Computed values

HSE06 run on rutile SnO2 (P42/mnm), Cd on Sn's site, charge -1, spin 1/2, about C2h symmetry, nucleus: Sn with 6 O at 2.06 to 2.07 Å, 4.21 Å from the atom with the most spin, mean of 4 alike (remark: the isotropic part lacks core polarization) finished: principal ¹¹⁹Sn hyperfine value (smallest in size) = 17.1 MHz, principal ¹¹⁹Sn hyperfine value (middle in size) = 17.5 MHz, principal ¹¹⁹Sn hyperfine value (largest in size) = 17.9 MHz